Simulation summary

- monoclinic Na2TaSbO6 [P2_1/c, #14]: r²SCAN V/N 11.5 Å3/atom
- tetragonal tantalum telluride Ta2Te [P4/nmm, #129]: r²SCAN ρ(300 K) for 8 nm × 8 nm wire from r2SCAN 210.3 μΩ cm
- trigonal BaGaO(BO3) [P3, #143]: PBE0 calculated bandgap 5.76 eV
- tetragonal Hf-Ni compound Hf2Ni [I4/mcm, #140]: r²SCAN theoretical density 12.98 g cm⁻³, energy above the convex hull of competing phases 13 meV per atom, cohesive energy E_c 6.11 eV per atom, DOS at E_F 0.65 per eV per atom
- monoclinic cesium lead selenide Cs2PbSe2 [C2/c, #15]: r²SCAN theoretical density 4.81 g cm⁻³, cohesive energy E_c 2.93 eV per atom
- Cs9Mo6Re5O40 [P1], no spin: r²SCAN V/N 20.8 Å3/atom
- monoclinic cesium mercury iodide Cs2Hg3I8 [Cm, #8]: HSE06 calculated bandgap 2.64 eV
- half-Heusler CuCdSb: r2SCAN+rVV10 E_form -0.03 eV per atom
- ScO(OH) [Pmn21]: DD-r2SCANH excess of the smallest direct bandgap over the fundamental bandgap at the DD-r2SCANH level 0.09 eV
- tetragonal lanthanum cadmium silicide LaCd2Si2 [I4/mmm, #139]: r²SCAN E_form -0.15 eV per atom
- orthorhombic KH2F3 [Immm, #71]: a symmetry test for piezoelectricity absolute value of the piezoelectric charge constant d_33 along the c axis 0.0 pC/N, largest squared coupling factor of the longitudinal thickness mode 0.0 %, highest longitudinal piezoelectric charge constant 0.0 pC/N, piezoelectric coefficient e_33 along the direction of its maximum 0.00 C/m², maximum effective transverse piezoelectric coefficient e31,f 0.00 C/m², piezoelectric voltage coefficient g_33 along the direction of its maximum 0 mV m/N
- tetragonal Ba-Pb-Bi compound BaPb3Bi4 [P4/mmm, #123]: r2SCAN+rVV10 total magnetic moment per atom 0.00 μB/atom